Calculated properties

Calculations on a (001) film of CuO4Sr2 (slab thickness of about 12 Å, surface indexed in the ordered cell) with PBEsol (remark: doubtful) yield a density of electronic states g(E) within roughly 0.2 eV on either side of the Fermi level of 0.665 states/eV per atom. Calculations on a (100)-oriented Al3As2P surface (space group I-4m2) (3.9 Å thick) with r2SCAN (remark: doubtful: it includes the strain energy of another functional's geometry) yield a γ_surf of 0.7 J/m^2. Calculations on a neutral nitrogen vacancy (5-fold site) in BCa3N3 (space group P4/mmm) (simulation box of 28 atoms) with r2SCAN (remark: doubtful) yield a theoretical largest gap near E_F of 0.652 eV. Calculations on Ge3N8Si3 (space group R-3m) with revPBE+D3 (remark: doubtful: it includes the strain energy of another functional's geometry) yield an enthalpy of formation of -0.4 eV per atom. Calculations on Sn5PbCd2Se2Te6 (space group Fmmm) with PBEsol yield an enthalpy of formation of -0.3 eV per atom. With PBE, we obtain for a (001)-oriented AlO4Ta surface (space group C2/m) (6.2 Å thick) a γ_surf of 0.7 J/m^2. With LDA, we obtain for Mg2CdZnS4 (space group Pm) a theoretical bandgap of 1.9 eV. Calculations on a (100)-oriented Br2CuLi surface (space group Pmn21) (6.0 Å thick) with HSEsol yield an EA of 2.6 eV. Calculations on a sheet of O2PbSn (space group P4mm) (number of layers: 1) with LDA (remark: doubtful) yield a VBM depth below vacuum of 5.7 eV. With HSE06@PBE, we obtain for a (11-20)-oriented Mg2SSe surface (space group P3m1) (10.4 Å thick) a theoretical direct gap E_g,dir of 3.927 eV. With r2SCAN, we obtain for the (010) surface of Ti3CoPd2Ge3 (space group Amm2) (22.9 Å film) a γ_surf of 2.1 J/m^2. Calculations on a neutral rhodium vacancy in Co2RhTa (space group P4/mmm) (32-atom simulation cell, with respect to the elemental phases) with AM05 (remark: doubtful: it includes the strain energy of another functional's geometry) yield an E_f of 3.2 eV. Calculations on a neutral sodium vacancy in In2Na (space group P6/mmm) (36-site supercell, μ_Na at the Na-rich limit) with PBE (remark: doubtful) yield an E_f of 0.9 eV. With PBEsol, we obtain for a (11-20)-oriented WC-type NV surface (space group P-6m2) (5.5 Å thick) a density of electronic states g(E) within roughly 0.2 eV on either side of the Fermi level of 0.805 states/eV per atom. With r2SCAN, we obtain for a sheet of NbS2 (space group P63mc) (4 layers) an electron work function of 5.5 eV. With LDA, we obtain for Cl4Hf (space group P2/c) a theoretical bandgap of 3.8 eV. Calculations on a neutral oxygen vacancy (site 2 of 3) in GeO8Si3 (space group Cmmm) (simulation box of 24 atoms) with PBEsol yield a mean radial displacement of the defect's first coordination shell (positive outward) of -0.064 angstrom and a maximum host-atom displacement of 0.417 angstrom. With PBE+D3(BJ), we obtain for a sheet of NbSSe (space group R3m) (2-layer-thick film) (remark: doubtful) an electron work function of 5.6 eV. With LDA, we obtain for a tantalum atom occupying a niobium lattice site in CNb2S2 (space group R-3m) (doped with 25% tantalum) a density of electronic states g(E) within roughly 0.4 eV on either side of the Fermi level of 0.286 states/eV per atom. Calculations on GeSb2Se2Te2 (space group R3m) with LDA (remark: doubtful: the gap is so narrow that the bands may be inverted) yield a directionally averaged hole effective mass (harmonic mean) of 0.873 m₀. Calculations on a neutral selenium vacancy in Se6Sn2Ti (space group R-3) (36-atom simulation cell, with respect to the elemental phases) with PBE+D3(BJ) yield an E_f of 0.7 eV. Calculations on a sheet of BN (space group Fmm2) (4 layers) with non-SCC DFTB+LJ (tight binding) yield a theoretical bandgap of 3.8 eV. In experiments on BN (hexagonal, P63/mmc), the band gap is 5.9 eV (monolayer, 298 K, approximate value). With rSCAN, we obtain for a (0001)-oriented GaP surface (space group R-3m) (6.4 Å thick) (remark: doubtful: it includes the strain energy of another functional's geometry) a γ_surf of 0.8 J/m^2. Measurements on GaP (F-43m) find a surface energy of 2 J/m² (single crystal, (111) face, indentation bend fracture). Calculations on CoMg4Ni (space group C222) with RPBE yield a density of electronic states g(E) within roughly 0.4 eV on either side of the Fermi level of 0.710 states/eV per atom, a spin polarisation of the electronic states near the Fermi level of -35.85 % and a maximum site-projected spin moment of 0.980 Bohr magnetons. With LDA, we obtain for CHfMoN (space group P3m1) (remark: doubtful: it includes the strain energy of another functional's geometry) an enthalpy of formation of -1.0 eV per atom. With PBEsol, we obtain for neutral silicon on the titanium site in C49 Si2Ti (space group Cmcm) (30-site supercell, μ_Si at the Si-rich limit) an E_f of 2.4 eV. With PBE, we obtain for a (111)-oriented AuBi2 surface (space group Fm-3m) (16.4 Å thick) (remark: doubtful) a density of electronic states g(E) within roughly 0.2 eV on either side of the Fermi level of 0.479 states/eV per atom. Calculations on CeTe (space group Fm-3m) with RPBE yield a magnetic moment per atom of 0.5 μB/atom. Calculations on a zinc atom occupying a cobalt lattice site in CoCuGa3 (space group P3m1) (1 out of 6) with LDA (remark: doubtful: it includes the strain energy of another functional's geometry) yield a substitution energy of 1.4 eV. Calculations on MoN4TaW2 (space group P3m1) with PBE (remark: without LO-TO splitting) yield a maximum zone-center phonon frequency (no LO-TO splitting) of 572 cm^-1. Calculations on Ru (space group Fm-3m) with PBEsol yield a density of electronic states g(E) within roughly 0.4 eV on either side of the Fermi level of 1.077 states/eV per atom. Calculations on O8SiSn3 (space group P2) with PBEsol yield a theoretical bandgap of 1.6 eV.